* Bi2O2Se (I4/mmm), +4.5% uniaxial strain along [001]: DFT (PBEsol) (remark: without LO-TO splitting) highest Γ-point phonon frequency 435 1/cm
* rock salt HfN (Fm-3m): DFT (PBE) (remark: without LO-TO splitting) highest Γ-point phonon frequency 488 1/cm
* TiHfSr2O6 (C2/m): DFT (LDA) (remark: without LO-TO splitting) highest Γ-point phonon frequency 852 1/cm
* Y2La4O9 (R3), +0.5% biaxial strain in the (0001) plane: MACE-MPA-0 (machine-learned potential) (remark: without LO-TO splitting) highest Γ-point phonon frequency 500 1/cm
* PbCaFeBiO6 (F-43m): MACE-MPA-0 (machine-learned potential) (remark: without LO-TO splitting) highest Γ-point phonon frequency 643 1/cm
* PbCsBr2Cl (P4/mmm), +2% biaxial strain in the (110) plane: AM05 (remark: without LO-TO splitting) highest Γ-point phonon frequency 107 1/cm
* GaIn2P3 (I-4m2): PET-OMAD-S (machine-learned potential) (remark: without LO-TO splitting) highest Γ-point phonon frequency 336 1/cm
* WSi3O8 (C2): MACE-MPA-0 (machine-learned potential) (remark: without LO-TO splitting) highest Γ-point phonon frequency 1114 1/cm